Relaxed structures from a DFT study of a vacancy of Cd in CdTe (F-43m)

They can include metastable forms and reference structures, such as a clean host or a free molecule. Learned potentials proposed many of the starting structures, and made any amorphous part.

A periodic cell (Cd127Te128, charge -2), relaxed in r2SCAN:
255
Lattice="-13.1149 13.1149 13.1149 13.1149 -13.1149 13.1149 13.1149 13.1149 -13.1149" pbc="T T T"
Cd 13.219 9.934 -9.934
Cd 9.934 13.22 -9.934
Te 8.2 8.201 -8.201
Te 14.742 8.215 -8.215
Te 11.479 11.479 -8.24
Te 8.214 14.743 -8.214
Cd 6.564 6.564 -6.564
Cd 13.119 6.575 -6.575
Cd 9.862 9.862 -6.595
Cd 6.574 13.12 -6.575
Te 8.193 4.917 -4.917
Te 14.751 4.924 -4.924
Te 4.916 8.194 -4.917
Te 11.471 8.202 -4.925
Te 8.202 11.472 -4.925
Te 4.923 14.751 -4.924
Cd 6.537 3.279 -3.279
Cd 13.117 3.281 -3.281
Cd 19.709 3.253 -3.253
Cd 3.278 6.537 -3.278
Cd 9.836 6.562 -3.286
Cd 16.4 6.554 -3.279
Cd 6.562 9.836 -3.286
Cd 13.119 9.841 -3.293
Cd 3.281 13.117 -3.281
Cd 9.841 13.12 -3.293
Cd 6.553 16.401 -3.279
Cd 3.253 19.71 -3.253
Te 8.181 1.635 -1.634
Te 14.757 1.64 -1.64
Te 21.354 1.637 -1.636
Te 4.9 4.901 -1.627
Te 11.472 4.918 -1.639
Te 18.04 4.913 -1.644
Te 1.634 8.182 -1.635
Te 8.191 8.192 -1.636
Te 14.754 8.198 -1.643
Te 4.917 11.473 -1.639
Te 11.475 11.475 -1.643
Te 1.64 14.758 -1.64
Te 8.197 14.754 -1.643
Te 4.913 18.04 -1.644
Te 1.636 21.355 -1.636
Te 1.474 1.474 -1.474
Cd 3.181 3.181 -0.105
Cd 6.498 0 0
Cd 13.115 0 0
Cd 19.731 0 0
Cd 9.822 3.275 -0.005
Cd 16.408 3.275 0.004
Cd 0 6.499 0
Cd 6.54 6.541 -0.005
Cd 13.115 6.558 0
Cd 3.274 9.822 -0.005
Cd 9.834 9.834 -0.003
Cd 0 13.115 0
Cd 6.557 13.115 0
Cd 3.274 16.408 0.004
Cd 0 19.732 0
Te 1.474 -1.473 1.474
Te -1.474 1.475 1.474
Te 8.181 -1.634 1.634
Te 14.757 -1.639 1.639
Te 21.354 -1.636 1.636
Te 4.875 1.637 1.636
Te 11.472 1.64 1.64
Te 18.048 1.635 1.634
Te 1.636 4.876 1.636
Te 8.19 4.913 1.643
Te 14.757 4.918 1.639
Te -1.635 8.182 1.634
Te 4.913 8.19 1.643
Te 11.476 8.198 1.642
Te 1.64 11.473 1.64
Te 8.197 11.476 1.642
Te -1.64 14.758 1.639
Te 4.917 14.758 1.639
Te 1.634 18.049 1.634
Te -1.636 21.355 1.636
Cd 3.181 -0.104 3.181
Cd -0.105 3.181 3.181
Cd 6.537 -3.278 3.278
Cd 13.117 -3.28 3.28
Cd 19.709 -3.252 3.253
Cd 9.822 -0.004 3.274
Cd 16.408 0.005 3.274
Cd 6.52 3.253 3.253
Cd 13.112 3.281 3.281
Cd 19.692 3.279 3.278
Cd -3.279 6.538 3.278
Cd 3.253 6.521 3.253
Cd 9.829 6.554 3.279
Cd 16.394 6.562 3.285
Cd -0.005 9.822 3.274
Cd 6.553 9.83 3.279
Cd 13.11 9.841 3.293
Cd -3.281 13.117 3.28
Cd 3.281 13.113 3.281
Cd 9.841 13.111 3.293
Cd 0.004 16.408 3.274
Cd 6.562 16.394 3.285
Cd -3.253 19.71 3.253
Cd 3.278 19.693 3.278
Te 8.193 -4.916 4.916
Te 14.751 -4.923 4.923
Te 4.9 -1.627 4.9
Te 11.472 -1.639 4.917
Te 18.039 -1.643 4.913
Te 1.636 1.637 4.875
Te 8.19 1.644 4.913
Te 14.757 1.64 4.917
Te -1.627 4.901 4.9
Te 4.914 4.915 4.914
Te 11.479 4.924 4.923
Te 18.036 4.917 4.916
Te -4.917 8.194 4.916
Te 1.643 8.19 4.913
Te 8.198 8.199 4.921
Te 14.758 8.203 4.925
Te -1.639 11.473 4.917
Te 4.923 11.479 4.923
Te 11.48 11.481 4.933
Te -4.924 14.751 4.923
Te 1.639 14.758 4.917
Te 8.202 14.759 4.925
Te -1.644 18.04 4.912
Te 4.916 18.037 4.916
Cd 3.278 -3.278 6.537
Cd 0 0 6.498
Cd 6.54 -0.004 6.54
Cd -3.279 3.279 6.537
Cd 3.253 3.253 6.52
Cd -0.005 6.541 6.54
Cd 6.564 -6.564 6.564
Cd 13.119 -6.574 6.574
Cd 9.836 -3.285 6.561
Cd 16.4 -3.279 6.553
Cd 13.115 0 6.557
Cd 9.829 3.279 6.553
Cd 16.394 3.286 6.562
Cd -6.564 6.564 6.564
Cd 6.551 6.551 6.551
Cd 13.11 6.575 6.574
Cd -3.286 9.836 6.561
Cd 3.279 9.83 6.553
Cd 9.837 9.837 6.578
Cd -6.575 13.12 6.574
Cd 0 13.115 6.557
Cd 6.574 13.111 6.574
Cd -3.279 16.401 6.553
Cd 3.286 16.394 6.561
Te 8.2 -8.2 8.2
Te 14.742 -8.214 8.214
Te 4.916 -4.916 8.193
Te 11.471 -4.925 8.202
Te 1.634 -1.634 8.181
Te 8.191 -1.636 8.191
Te 14.754 -1.642 8.197
Te -1.635 1.635 8.181
Te 4.913 1.644 8.19
Te 11.476 1.643 8.197
Te -4.917 4.917 8.193
Te 1.643 4.913 8.19
Te 8.198 4.922 8.198
Te 14.758 4.925 8.202
Te -8.201 8.201 8.2
Te -1.636 8.192 8.191
Te 4.921 8.199 8.198
Te 11.488 8.215 8.214
Te -4.925 11.472 8.202
Te 1.642 11.476 8.197
Te 8.214 11.488 8.214
Te -8.215 14.742 8.214
Te -1.643 14.754 8.197
Te 4.925 14.759 8.202
Cd 6.562 -3.285 9.836
Cd 13.119 -3.293 9.841
Cd 3.274 -0.004 9.821
Cd 9.834 -0.002 9.834
Cd -0.005 3.275 9.821
Cd 6.553 3.279 9.829
Cd 13.11 3.293 9.841
Cd -3.286 6.562 9.836
Cd 3.279 6.554 9.829
Cd 9.837 6.578 9.837
Cd -0.002 9.835 9.834
Cd 6.578 9.837 9.836
Cd -3.293 13.12 9.841
Cd 3.293 13.111 9.841
Cd 13.219 -9.934 9.934
Cd 9.862 -6.594 9.862
Cd -6.595 9.863 9.862
Cd 13.01 9.935 9.934
Cd 9.934 13.011 9.934
Cd -9.934 13.22 9.934
Te 11.479 -8.239 11.479
Te 8.202 -4.925 11.471
Te 4.917 -1.639 11.472
Te 11.475 -1.642 11.475
Te 1.639 1.64 11.472
Te 8.197 1.643 11.475
Te -1.639 4.918 11.472
Te 4.923 4.924 11.478
Te 11.48 4.934 11.481
Te -4.925 8.203 11.471
Te 1.642 8.198 11.476
Te 8.214 8.215 11.488
Te -8.24 11.479 11.479
Te -1.643 11.476 11.475
Te 4.934 11.481 11.48
Te 11.641 11.641 11.641
Cd 9.934 9.935 13.01
Cd 6.574 -6.574 13.119
Cd 3.28 -3.28 13.117
Cd 9.841 -3.293 13.119
Cd 0 0 13.114
Cd 6.557 0 13.114
Cd -3.281 3.281 13.117
Cd 3.28 3.281 13.112
Cd 9.841 3.293 13.11
Cd -6.574 6.575 13.119
Cd 0 6.558 13.115
Cd 6.574 6.575 13.11
Cd -3.293 9.841 13.119
Cd 3.293 9.841 13.11
Cd 9.934 -9.933 13.22
Cd -9.934 9.935 13.22
Te 8.214 -8.214 14.742
Te -8.214 8.215 14.742
Te 4.923 -4.923 14.751
Te 1.639 -1.639 14.757
Te 8.197 -1.642 14.754
Te -1.64 1.64 14.757
Te 4.917 1.639 14.757
Te -4.923 4.924 14.751
Te 1.639 4.918 14.757
Te 8.202 4.925 14.758
Te -1.643 8.198 14.754
Te 4.925 8.202 14.758
Cd 6.553 -3.279 16.4
Cd 3.274 0.005 16.408
Cd 0.004 3.274 16.408
Cd 6.561 3.286 16.394
Cd -3.279 6.554 16.4
Cd 3.285 6.562 16.394
Te 4.912 -1.643 18.04
Te 1.634 1.635 18.048
Te -1.644 4.913 18.039
Te 4.916 4.917 18.036
Cd 3.252 -3.252 19.709
Cd 0 0 19.731
Cd -3.253 3.253 19.709
Cd 3.278 3.279 19.692
Te 1.636 -1.636 21.354
Te -1.636 1.637 21.354
